First-principles data

Task: estimate the DFT (r2SCAN) result for tetragonal TcSrO3.
Answer: mass per unit volume 6.27 g cm⁻³, E_hull (compound itself excluded from the hull) -60 meV/atom and atomization energy per atom 5.74 eV/atom